Relaxed structures from a DFT study of these cases:
- an O vacancy with 2 N in place of 2 O beside it near the interface of orthorhombic Hf0.5Zr0.5O2(100) on amorphous Al2O3
- an O vacancy near the interface of orthorhombic Hf0.5Zr0.5O2(100) on amorphous Al2O3

They can include metastable forms and reference structures, such as a clean host or a free molecule. Learned potentials proposed many of the starting structures, and made any amorphous part.

A periodic cell (Al54Hf25N2O178Zr25, charge +3, net moment 1 μB), relaxed in r2SCAN:
284
Lattice="11.3069 0 0 0.0483 11.343 0 0 0 24.4208" pbc="T T T"
O 6.196 1.574 0.114
O 7.107 3.968 0.083
O 3.624 8.174 0.085
O 7.473 8.724 0.138
O 4.499 10.742 0.086
O 1.41 3.411 0.183
O 4.678 4.471 0.234
O 8.645 6.126 0.237
O 8.913 2.156 0.45
O 10.068 10.117 0.366
O 1.822 10.998 0.515
O 11.149 6.488 0.553
Zr 6.418 11.074 0.953
Zr 4.136 6.386 1.055
Zr 1.904 1.65 1.153
Zr 8.845 4.252 1.193
Zr 11.086 8.382 1.235
Hf 1.074 5.066 1.431
Hf 9.858 0.631 1.544
Hf 5.525 3.027 1.466
Hf 7.528 7.227 1.52
Hf 3.246 9.723 1.451
O 3.784 1.806 1.813
O 8.169 10.942 1.973
O 10.645 4.036 2.086
O 1.542 8.597 2.062
O 5.909 6.179 2.243
O 9.436 7.925 2.425
O 0.396 1.139 2.503
O 2.791 5.637 2.533
O 5.075 10.207 2.474
O 7.291 3.406 2.583
O 6.056 1.202 2.713
O 3.854 7.995 2.721
O 1.625 3.389 2.789
O 8.344 5.672 2.819
O 10.585 10.257 2.821
O 0.372 6.381 3.129
O 7.087 8.544 3.128
O 2.632 10.939 3.113
O 9.37 1.768 3.208
O 4.861 3.929 3.226
Zr 4.333 0.642 3.715
Zr 8.801 9.671 3.698
Zr 11.13 2.901 3.784
Zr 2.099 7.427 3.78
Zr 6.565 5.129 3.869
Hf 7.534 1.846 4.078
Hf 3.057 4.088 4.11
Hf 9.865 6.377 4.066
Hf 5.308 8.659 4.08
Hf 0.793 10.906 4.076
O 3.154 2.02 4.633
O 0.921 8.866 4.635
O 7.687 11.116 4.626
O 9.976 4.345 4.667
O 5.417 6.619 4.708
O 0.129 1.28 5.133
O 2.395 5.827 5.14
O 9.19 8.102 5.096
O 4.663 10.394 5.128
O 6.91 3.537 5.213
O 5.781 1.309 5.389
O 1.284 3.557 5.401
O 8.063 5.843 5.39
O 3.528 8.133 5.375
O 10.324 10.384 5.385
O 8.82 2.035 5.822
O 11.101 6.576 5.817
O 6.585 8.854 5.824
O 2.058 11.082 5.835
O 4.321 4.292 5.852
Zr 1.937 1.793 6.388
Zr 8.719 4.096 6.401
Zr 4.207 6.37 6.396
Zr 10.985 8.644 6.359
Zr 6.485 10.903 6.374
Hf 9.963 0.629 6.683
Hf 0.936 5.153 6.697
Hf 7.743 7.43 6.7
Hf 3.238 9.704 6.719
Hf 5.477 2.884 6.752
O 3.768 1.714 7.306
O 10.558 3.997 7.288
O 6.059 6.278 7.268
O 1.515 8.579 7.28
O 8.303 10.827 7.282
O 0.427 1.122 7.74
O 2.702 5.662 7.728
O 7.249 3.414 7.809
O 9.505 7.957 7.765
O 5.024 10.207 7.816
O 1.588 3.386 8.036
O 8.423 5.686 7.99
O 3.876 7.961 8
O 10.652 10.203 7.973
O 6.113 1.166 8.087
O 9.373 1.76 8.473
O 4.877 4.024 8.483
O 0.346 6.284 8.456
O 7.149 8.534 8.487
O 2.664 10.828 8.501
Zr 4.351 0.592 9.04
Zr 11.065 2.889 9.019
Zr 6.602 5.176 9.004
Zr 2.068 7.413 8.977
Zr 8.865 9.725 9
Hf 3.047 4.089 9.296
Hf 9.852 6.395 9.331
Hf 0.775 10.892 9.255
Hf 7.588 1.873 9.419
Hf 5.347 8.617 9.357
O 5.368 6.595 9.836
O 3.268 2.053 9.943
O 0.923 8.859 9.922
O 7.723 11.164 9.927
O 9.989 4.357 9.963
O 0.152 1.256 10.321
O 2.395 5.779 10.264
O 6.902 3.594 10.419
O 9.237 8.129 10.419
O 8.055 5.862 10.557
O 3.471 8.099 10.636
O 4.693 10.345 10.571
O 10.275 10.466 10.58
O 1.306 3.542 10.704
O 5.801 1.317 10.875
O 8.869 2.037 11.144
O 6.653 8.844 11.114
O 1.993 11.018 11.101
O 4.31 4.353 11.163
O 11.093 6.627 11.179
Zr 1.901 1.673 11.49
Zr 4.14 6.364 11.594
Zr 10.993 8.781 11.599
Zr 6.616 10.802 11.646
Zr 8.658 4.129 11.651
Hf 0.888 5.149 11.891
Hf 7.9 7.367 11.95
Hf 3.152 9.627 11.937
Hf 5.31 2.919 12.046
Hf 10.063 0.663 12.133
O 5.974 6.607 12.392
O 10.526 4.143 12.601
O 3.51 2.03 12.701
O 2.431 6.118 12.739
O 1.439 8.601 12.755
O 8.432 10.77 12.764
O 0.467 1.631 12.924
O 7.079 3.197 12.969
O 8.309 5.648 13.134
O 9.636 8.075 13.118
O 11.042 10.38 13.082
O 5.648 11.096 13.41
N 3.933 8.095 13.465
O 2.757 10.655 13.727
O 9.515 1.981 13.829
O 1.477 3.93 13.829
O 7.33 8.327 13.764
Al 11.066 2.991 13.873
Al 5.799 7.509 13.925
O 4.442 3.862 14.138
Al 2.074 7.26 14.073
Al 8.694 9.509 14.084
Al 2.958 2.904 14.156
Al 1.12 10.017 14.166
Al 7.992 2.636 14.329
O 0.343 6.39 14.452
N 4.593 8.704 14.556
Al 10.2 7.361 14.716
Al 7.748 5.606 14.808
Al 6.393 0.069 14.933
O 5.987 6.056 14.953
Al 3.94 10.386 14.99
O 7.061 1.614 15.339
Al 4.449 5.177 15.27
O 2.787 5.92 15.333
O 1.579 8.533 15.261
O 8.198 4.012 15.424
Al 1.04 4.974 15.38
O 10.078 9.045 15.37
O 7.767 10.35 15.381
O 2.361 2.043 15.47
O 10.948 3.772 15.509
O 0.723 11.038 15.627
O 8.904 6.632 15.666
O 4.97 0.102 15.926
Al 1.609 0.96 16.534
O 3.143 10.064 16.54
Al 9.555 3.781 16.599
Al 11.016 9.966 16.594
Al 2.206 8.681 16.939
O 4.405 4.932 17.027
Al 7.342 1.887 17.071
Al 8.188 10.166 17.077
O 1.173 5.214 17.206
O 9.088 2.195 17.26
O 6.85 6.232 17.503
O 9.787 10.811 17.487
Al 4.296 11.042 17.531
Al 2.878 5.7 17.589
Al 8.712 6.769 17.554
O 7.896 8.511 17.574
O 7.238 0.228 17.739
O 6.434 3.132 17.734
O 0.417 1.372 17.785
O 9.552 5.066 17.753
O 3.037 7.432 17.827
O 0.758 9.229 17.827
O 5.319 9.395 17.788
O 2.796 0.758 17.874
Al 5.928 4.736 17.935
Al 6.26 7.907 17.87
O 10.332 7.307 18.089
Al 10.068 1.095 18.327
Al 11.24 5.77 18.441
O 4.996 0.099 19.125
Al 1.615 1.125 19.193
Al 11.301 8.33 19.247
O 3.119 5.434 19.395
O 1.035 6.905 19.421
Al 6.954 0.131 19.479
O 5.586 7.65 19.531
Al 5.05 9.401 19.58
O 1.676 2.894 19.744
O 5.835 4.891 19.692
O 10.206 2.192 19.784
O 8.173 6.632 19.816
Al 2.749 7.265 19.822
O 8.855 0.233 19.903
O 10.813 4.818 19.943
O 3.308 9.116 19.91
O 0.515 11.178 19.971
O 9.842 8.882 20.197
O 6.826 1.646 20.332
O 4.436 2.813 20.332
O 8.09 3.733 20.327
Al 3.058 3.913 20.276
Al 0.099 3.253 20.448
Al 9.097 5.126 20.354
Al 6.449 6.378 20.351
O 6.551 10.044 20.366
O 2.725 0.541 20.512
Al 4.399 1.063 20.487
Al 8.62 2.025 20.633
Al 6.244 3.359 20.565
Al 2.064 10.231 20.746
Al 10.258 10.592 20.664
O 0.893 8.879 20.926
Al 8.957 7.693 21.266
O 3.03 7.163 21.759
O 9.244 5.99 21.862
O 4.994 0.278 21.97
O 2.531 4.304 21.962
O 0.234 2.777 22.144
O 6.343 6.233 22.076
O 7.736 8.673 22.076
Al 6.334 10.298 22.112
O 6.241 3.477 22.34
O 8.765 2.091 22.39
Al 0.292 8.142 22.416
O 2.777 10.103 22.414
O 10.32 10.609 22.4
O 0.468 6.381 22.469
O 5.287 8.881 22.491
Al 2.122 5.905 22.662
Al 3.589 8.558 22.78
Al 1.811 2.988 22.941
O 9.895 8.057 22.943
Al 3.638 0.133 23.133
Al 6.559 7.771 23.116
O 2.748 1.605 23.393
Al 10.204 2.485 23.43
Al 6.034 4.954 23.432
Al 8.835 9.603 23.433
O 7.452 10.893 23.365
Al 7.357 2.46 23.479
Al 10.109 6.015 23.453
O 0.831 8.973 23.833
Al 0.256 10.713 23.816
O 10.075 4.221 23.857
O 11.148 1.127 24.258
O 5.933 6.668 24.345
O 2.412 5.843 24.385

A periodic cell (Al54Hf25N2O178Zr25, charge +3, net moment 1 μB), relaxed in r2SCAN:
284
Lattice="11.3069 0 0 0.0483 11.343 0 0 0 24.4208" pbc="T T T"
O 7.131 4.015 0.041
O 6.214 1.614 0.094
O 3.637 8.167 0.111
O 7.539 8.685 0.117
O 4.49 10.774 0.111
O 1.404 3.402 0.183
O 4.674 4.503 0.211
O 8.767 6.151 0.219
O 10.068 10.111 0.36
O 8.968 2.163 0.485
O 11.04 6.453 0.468
O 1.804 10.965 0.525
Zr 6.432 11.105 0.939
Zr 1.916 1.627 1.139
Zr 4.151 6.387 1.067
Zr 8.875 4.205 1.174
Zr 11.077 8.461 1.282
Hf 9.874 0.625 1.534
Hf 5.527 3.039 1.456
Hf 1.093 5.026 1.465
Hf 7.53 7.234 1.535
Hf 3.265 9.721 1.466
O 3.791 1.822 1.806
O 8.183 10.936 1.974
O 10.662 4.019 2.071
O 1.555 8.579 2.058
O 5.912 6.18 2.247
O 9.451 7.904 2.422
O 0.41 1.119 2.501
O 2.818 5.615 2.535
O 5.102 10.196 2.482
O 7.308 3.394 2.551
O 6.066 1.207 2.69
O 3.863 7.989 2.734
O 1.635 3.385 2.788
O 8.361 5.661 2.784
O 10.622 10.204 2.804
O 0.377 6.373 3.079
O 7.107 8.524 3.12
O 2.653 10.931 3.116
O 9.394 1.748 3.21
O 4.885 3.924 3.221
Zr 4.362 0.626 3.721
Zr 8.819 9.66 3.712
Zr 11.151 2.87 3.795
Zr 2.119 7.405 3.789
Zr 6.589 5.117 3.868
Hf 7.554 1.829 4.065
Hf 3.084 4.064 4.123
Hf 9.879 6.356 4.066
Hf 5.323 8.645 4.098
Hf 0.821 10.885 4.089
O 3.176 1.999 4.632
O 10 4.325 4.646
O 0.946 8.844 4.632
O 7.703 11.098 4.618
O 5.442 6.604 4.705
O 0.156 1.258 5.135
O 2.414 5.805 5.131
O 9.214 8.083 5.09
O 4.684 10.378 5.142
O 6.938 3.517 5.184
O 5.802 1.289 5.365
O 1.31 3.531 5.405
O 8.096 5.823 5.375
O 3.552 8.114 5.38
O 10.35 10.363 5.378
O 8.849 2.007 5.811
O 4.346 4.271 5.846
O 11.132 6.551 5.799
O 6.615 8.834 5.821
O 2.078 11.05 5.843
Zr 1.958 1.766 6.407
Zr 8.752 4.07 6.397
Zr 4.232 6.349 6.409
Zr 11.012 8.618 6.369
Zr 6.509 10.888 6.387
Hf 9.989 0.604 6.697
Hf 5.5 2.857 6.739
Hf 0.964 5.128 6.709
Hf 7.763 7.404 6.709
Hf 3.26 9.675 6.749
O 6.091 6.239 7.248
O 3.793 1.687 7.313
O 10.588 3.964 7.281
O 1.54 8.541 7.288
O 8.337 10.788 7.277
O 0.46 1.086 7.746
O 2.733 5.628 7.717
O 7.271 3.388 7.759
O 9.534 7.93 7.764
O 5.058 10.175 7.839
O 6.156 1.13 8.033
O 1.616 3.357 8.041
O 8.464 5.654 7.984
O 3.904 7.928 8.001
O 10.684 10.171 7.98
O 9.407 1.745 8.458
O 4.91 3.966 8.489
O 0.374 6.247 8.46
O 7.173 8.487 8.491
O 2.695 10.779 8.526
Zr 11.095 2.863 9.034
Zr 6.65 5.137 9.002
Zr 2.103 7.356 8.995
Zr 8.901 9.677 9.012
Zr 4.398 0.567 9.052
Hf 3.092 3.99 9.32
Hf 0.807 10.833 9.285
Hf 7.616 1.865 9.385
Hf 9.881 6.362 9.358
Hf 5.372 8.575 9.387
O 5.393 6.531 9.817
O 3.221 1.963 9.948
O 0.949 8.805 9.94
O 7.746 11.145 9.901
O 10.026 4.334 9.976
O 0.153 1.206 10.321
O 7.04 3.58 10.34
O 2.459 5.694 10.25
O 9.269 8.099 10.429
O 8.078 5.859 10.557
O 3.516 8.02 10.627
O 4.714 10.319 10.613
O 10.303 10.423 10.589
O 5.794 1.332 10.727
O 1.303 3.498 10.716
O 6.682 8.849 11.103
O 8.876 1.979 11.155
O 4.377 4.177 11.223
O 11.13 6.6 11.195
O 1.998 10.944 11.173
Zr 1.86 1.606 11.507
Zr 4.181 6.222 11.57
Zr 11.012 8.753 11.637
Zr 6.67 10.845 11.591
Zr 8.637 4.109 11.661
Hf 0.876 5.089 11.917
Hf 7.886 7.359 11.962
Hf 3.188 9.509 11.964
Hf 10.062 0.633 12.165
Hf 5.27 2.684 12.217
O 5.981 6.592 12.363
O 10.495 4.121 12.625
O 2.459 6.038 12.733
O 8.489 10.688 12.701
O 3.395 1.936 12.779
O 1.472 8.553 12.785
O 0.434 1.649 12.957
O 7.077 3.201 12.966
O 8.326 5.655 13.136
O 9.611 8.067 13.143
O 11.135 10.364 13.095
O 5.86 0.447 13.234
N 3.949 7.942 13.398
O 7.255 8.353 13.75
O 2.979 10.445 13.841
O 9.475 1.958 13.885
Al 11.002 2.999 13.945
O 1.398 3.942 13.857
Al 5.692 7.499 13.931
O 4.412 3.735 14.149
Al 2.175 7.208 14.088
Al 8.645 9.502 14.08
Al 2.861 2.889 14.184
Al 1.224 9.964 14.181
Al 7.959 2.656 14.371
O 0.355 6.422 14.492
Al 10.181 7.354 14.75
Al 7.745 5.622 14.8
Al 6.328 0.242 14.906
O 5.978 5.943 14.858
Al 4.468 5.079 15.244
Al 3.994 9.975 15.223
O 2.796 5.827 15.341
O 1.699 8.496 15.291
O 7.726 10.483 15.29
O 6.975 1.744 15.444
O 8.157 4.043 15.442
Al 0.999 4.984 15.412
N 5.223 8.556 15.431
O 10.052 9.06 15.372
O 2.214 2.178 15.553
O 10.846 3.87 15.588
O 0.799 11.005 15.623
O 8.906 6.606 15.728
O 4.964 11.332 15.873
Al 1.592 0.975 16.556
Al 11.004 9.999 16.566
Al 9.429 3.909 16.707
O 3.135 9.987 16.733
O 4.42 4.839 16.991
Al 2.163 8.616 17.029
Al 8.188 10.276 16.989
Al 6.118 8.133 17.092
Al 7.321 1.964 17.155
O 1.185 5.251 17.23
O 9.07 2.266 17.309
O 6.633 6.432 17.449
O 7.851 8.601 17.359
O 9.784 10.883 17.421
Al 2.933 5.653 17.533
Al 4.296 11.077 17.591
O 7.24 0.275 17.729
Al 8.555 6.859 17.692
O 0.4 1.362 17.803
O 3.13 7.38 17.769
O 0.661 9.169 17.803
O 2.785 0.783 17.872
O 6.438 3.197 17.864
Al 5.931 4.827 17.927
O 9.004 5.052 17.983
O 5.339 9.447 17.951
Al 10.044 1.128 18.328
O 10.317 7.145 18.266
Al 0.221 5.868 18.601
O 5.04 0.317 19.068
Al 1.614 1.13 19.204
O 3.106 5.372 19.345
Al 11.315 8.348 19.305
Al 6.875 0.134 19.457
O 1.223 7.04 19.465
Al 5.005 9.242 19.644
O 5.838 4.929 19.684
O 7.976 6.802 19.713
O 10.198 2.177 19.812
O 1.672 2.883 19.763
O 10.857 4.78 19.804
Al 3.062 7.26 19.794
O 8.835 0.229 19.89
O 4.997 7.497 19.873
O 3.219 9.218 19.864
Al 9.037 5.14 19.95
O 0.514 11.196 19.982
O 9.796 8.924 20.125
O 8.094 3.725 20.321
Al 3.056 3.9 20.275
Al 6.298 6.452 20.34
O 6.826 1.631 20.385
O 4.442 2.842 20.359
Al 0.088 3.247 20.439
O 6.443 10.04 20.361
O 2.727 0.563 20.537
Al 4.402 1.096 20.495
Al 6.261 3.375 20.494
Al 8.603 2.019 20.636
Al 10.245 10.6 20.653
Al 2.034 10.254 20.758
O 0.799 8.95 20.976
Al 8.89 7.711 21.141
O 9.288 5.99 21.567
O 3.022 7.179 21.82
O 4.987 0.299 21.987
O 2.529 4.308 21.974
O 7.72 8.717 22.04
O 0.228 2.777 22.14
O 6.384 6.266 22.083
Al 6.316 10.313 22.111
O 6.216 3.519 22.298
O 8.736 2.062 22.404
O 0.455 6.351 22.448
Al 0.258 8.118 22.41
O 2.752 10.102 22.441
O 10.274 10.594 22.403
O 5.282 8.909 22.557
Al 2.12 5.907 22.666
Al 3.581 8.563 22.806
Al 1.802 2.983 22.934
O 9.851 8.002 22.856
Al 3.632 0.134 23.13
Al 6.575 7.795 23.113
Al 10.067 5.968 23.228
O 2.732 1.598 23.412
Al 7.296 2.513 23.393
Al 10.19 2.463 23.404
Al 6.034 4.984 23.392
Al 8.837 9.585 23.39
O 7.429 10.878 23.393
O 10.018 4.211 23.769
Al 0.252 10.696 23.793
O 0.783 8.926 23.85
O 11.154 1.107 24.232
O 2.334 5.879 24.418
O 5.989 6.677 24.364

A periodic cell (Al54Hf25N2O178Zr25, charge +3, net moment 1 μB), relaxed in r2SCAN:
284
Lattice="11.3069 0 0 0.0483 11.343 0 0 0 24.4208" pbc="T T T"
O 6.193 1.573 0.117
O 7.107 3.966 0.081
O 3.619 8.173 0.084
O 7.48 8.717 0.133
O 4.495 10.745 0.08
O 1.41 3.405 0.187
O 4.678 4.47 0.235
O 8.647 6.121 0.239
O 10.066 10.113 0.37
O 8.909 2.152 0.45
O 1.813 10.995 0.518
O 11.151 6.484 0.555
Zr 6.415 11.074 0.949
Zr 4.136 6.387 1.055
Zr 1.903 1.643 1.155
Zr 8.845 4.248 1.195
Zr 11.085 8.377 1.238
Hf 1.077 5.063 1.434
Hf 3.243 9.725 1.446
Hf 9.855 0.63 1.548
Hf 5.524 3.029 1.468
Hf 7.53 7.225 1.52
O 3.783 1.809 1.814
O 8.163 10.944 1.973
O 10.645 4.037 2.087
O 1.537 8.605 2.07
O 5.911 6.178 2.242
O 9.436 7.925 2.428
O 0.393 1.142 2.507
O 2.79 5.641 2.537
O 5.072 10.212 2.468
O 7.29 3.409 2.585
O 6.054 1.207 2.722
O 3.855 7.998 2.714
O 1.624 3.393 2.796
O 8.347 5.672 2.821
O 10.576 10.263 2.833
O 0.372 6.386 3.132
O 7.085 8.549 3.12
O 2.629 10.949 3.107
O 9.367 1.774 3.208
O 4.861 3.934 3.227
Zr 4.327 0.651 3.714
Zr 8.793 9.675 3.7
Zr 11.129 2.905 3.788
Zr 2.1 7.434 3.781
Zr 6.568 5.13 3.869
Hf 7.533 1.85 4.083
Hf 3.058 4.097 4.114
Hf 9.867 6.382 4.069
Hf 5.306 8.669 4.071
Hf 0.791 10.915 4.081
O 3.157 2.032 4.635
O 7.692 11.123 4.632
O 9.979 4.351 4.67
O 5.423 6.631 4.702
O 0.927 8.875 4.652
O 0.126 1.29 5.14
O 2.397 5.835 5.147
O 9.194 8.11 5.099
O 4.666 10.403 5.119
O 6.911 3.541 5.215
O 5.786 1.312 5.408
O 1.285 3.568 5.41
O 8.068 5.849 5.388
O 3.521 8.144 5.358
O 10.326 10.393 5.406
O 8.829 2.044 5.825
O 11.106 6.586 5.824
O 6.592 8.866 5.813
O 2.063 11.102 5.821
O 4.325 4.3 5.853
Zr 1.944 1.807 6.393
Zr 8.716 4.103 6.403
Zr 4.223 6.38 6.383
Zr 10.982 8.655 6.37
Zr 6.485 10.908 6.382
Hf 9.963 0.644 6.695
Hf 0.94 5.163 6.705
Hf 7.749 7.44 6.697
Hf 3.243 9.724 6.702
Hf 5.473 2.889 6.768
O 3.761 1.74 7.31
O 10.556 4.022 7.294
O 6.073 6.286 7.26
O 1.506 8.616 7.327
O 8.306 10.856 7.302
O 2.705 5.695 7.742
O 0.428 1.147 7.754
O 7.253 3.41 7.81
O 9.511 7.965 7.769
O 5.014 10.225 7.791
O 3.904 7.962 7.938
O 8.427 5.695 7.991
O 10.67 10.203 8.006
O 6.085 1.177 8.134
O 1.588 3.418 8.051
O 9.369 1.767 8.488
O 4.878 4.06 8.478
O 0.351 6.33 8.473
O 7.171 8.566 8.459
O 2.651 10.858 8.458
Zr 2.106 7.428 8.945
Zr 11.06 2.915 9.027
Zr 6.614 5.171 9.004
Zr 8.862 9.742 9.01
Zr 4.31 0.605 9.074
Hf 3.058 4.129 9.313
Hf 9.85 6.39 9.332
Hf 5.361 8.64 9.317
Hf 0.778 10.967 9.277
Hf 7.582 1.858 9.446
O 5.428 6.612 9.829
O 3.302 2.132 9.957
O 9.973 4.365 9.957
O 7.715 11.154 9.973
O 1.152 8.981 10.148
O 2.387 5.82 10.3
O 0.127 1.306 10.351
O 6.894 3.59 10.425
O 9.253 8.128 10.426
O 3.524 8.084 10.466
O 4.699 10.333 10.502
O 8.067 5.857 10.573
O 10.297 10.462 10.579
O 1.304 3.6 10.709
O 5.797 1.307 10.948
O 2.114 11.233 10.977
O 6.664 8.812 11.093
O 8.866 2.046 11.158
O 4.303 4.393 11.171
O 11.115 6.644 11.193
Zr 1.908 1.777 11.53
Zr 4.18 6.443 11.559
Zr 10.957 8.767 11.626
Zr 8.673 4.129 11.671
Hf 2.899 9.555 11.717
Zr 6.537 10.758 11.671
Hf 0.949 5.199 11.925
Hf 5.311 2.962 12.047
Hf 7.882 7.35 11.959
Hf 10.05 0.666 12.136
O 6.003 6.493 12.437
O 10.559 4.161 12.578
O 3.525 2.063 12.738
O 2.514 6.172 12.815
O 1.413 8.513 12.84
O 8.421 10.764 12.776
O 0.453 1.621 12.944
O 7.075 3.234 12.983
N 4.167 8.342 12.973
O 9.613 8.073 13.14
O 11.083 10.369 13.051
O 8.351 5.651 13.165
O 5.622 10.987 13.483
O 2.734 10.616 13.609
O 9.497 2.008 13.812
O 1.485 3.938 13.823
O 7.293 8.336 13.772
Al 11.056 2.999 13.857
Al 5.788 7.491 13.912
Al 8.668 9.504 14.094
Al 2.98 2.927 14.194
O 4.456 3.884 14.177
Al 1.941 7.192 14.171
Al 1.146 10.005 14.17
Al 7.978 2.649 14.336
N 4.361 8.528 14.338
O 0.301 6.331 14.48
Al 10.175 7.354 14.74
Al 7.744 5.604 14.825
Al 4.013 10.327 14.804
Al 6.406 0.062 14.959
O 5.989 6.074 14.991
O 7.062 1.613 15.342
Al 4.447 5.198 15.3
O 1.489 8.5 15.305
O 8.19 4.01 15.446
Al 1.026 4.91 15.422
O 2.752 5.905 15.382
O 10.061 9.044 15.376
O 7.771 10.339 15.402
O 2.334 2.128 15.526
O 10.936 3.738 15.511
O 0.732 11.033 15.617
O 8.887 6.633 15.693
O 4.955 0.078 15.887
O 3.2 9.984 16.401
Al 1.596 0.964 16.517
Al 9.549 3.767 16.613
Al 11.037 9.946 16.59
Al 2.225 8.678 16.936
O 4.402 4.935 17.049
Al 7.338 1.877 17.079
Al 8.211 10.148 17.09
O 1.161 5.176 17.235
O 9.083 2.181 17.268
O 6.855 6.214 17.524
O 9.809 10.795 17.492
Al 4.282 10.973 17.46
Al 2.865 5.686 17.604
Al 8.713 6.757 17.582
O 7.9 8.499 17.597
O 7.246 0.211 17.733
O 6.428 3.118 17.744
O 2.76 0.646 17.843
O 0.414 1.38 17.778
O 9.557 5.055 17.764
O 3.025 7.418 17.84
O 0.783 9.235 17.839
O 5.309 9.355 17.768
Al 5.926 4.724 17.949
Al 6.267 7.886 17.883
O 10.343 7.301 18.086
Al 10.073 1.082 18.328
Al 11.237 5.757 18.461
O 4.984 0.068 19.082
Al 1.612 1.095 19.175
Al 11.31 8.326 19.248
O 3.111 5.419 19.406
O 1.03 6.892 19.436
Al 6.948 0.116 19.467
O 5.588 7.643 19.54
Al 5.042 9.398 19.563
O 1.678 2.869 19.739
O 5.83 4.881 19.705
O 10.201 2.175 19.787
O 8.18 6.617 19.815
Al 2.748 7.253 19.827
O 8.847 0.218 19.905
O 3.305 9.103 19.908
O 10.812 4.799 19.958
O 0.507 11.171 19.969
O 9.845 8.871 20.195
O 6.815 1.63 20.322
O 4.433 2.794 20.32
O 8.084 3.718 20.33
Al 3.054 3.893 20.278
Al 0.101 3.229 20.446
Al 9.096 5.107 20.367
Al 6.451 6.369 20.355
O 6.541 10.034 20.357
O 2.729 0.524 20.492
Al 4.404 1.039 20.454
Al 8.613 2.008 20.632
Al 6.236 3.344 20.567
Al 2.065 10.22 20.742
Al 10.254 10.582 20.665
O 0.893 8.874 20.93
Al 8.961 7.685 21.268
O 3.03 7.155 21.763
O 9.241 5.982 21.868
O 4.993 0.268 21.95
O 2.528 4.292 21.963
O 0.232 2.764 22.146
O 6.351 6.226 22.08
O 7.737 8.669 22.07
Al 6.333 10.288 22.103
O 6.234 3.468 22.342
O 8.76 2.082 22.389
Al 0.293 8.134 22.419
O 2.777 10.098 22.411
O 10.313 10.603 22.402
O 0.468 6.374 22.473
O 5.289 8.874 22.495
Al 2.123 5.895 22.663
Al 3.589 8.553 22.778
Al 1.807 2.979 22.944
O 9.895 8.051 22.942
Al 3.642 0.131 23.119
Al 6.562 7.767 23.116
O 2.745 1.596 23.392
Al 10.2 2.477 23.429
Al 6.032 4.95 23.432
Al 8.835 9.6 23.432
O 7.446 10.887 23.362
Al 7.354 2.457 23.48
Al 10.11 6.008 23.455
O 0.829 8.969 23.836
Al 0.252 10.709 23.818
O 10.075 4.214 23.858
O 11.143 1.122 24.261
O 5.931 6.667 24.345
O 2.413 5.837 24.386
